Computed values

## wurtzite GaN (space group P63mc), Ni on Ga's site, neutral, 3 unpaired electrons
r²SCAN results
Ni–N distance to the 4 nearest N neighbors: 1.95 Å
radial force constant k_r between Ni and each of its 4 nearest N neighbours: 6.4 eV/Å²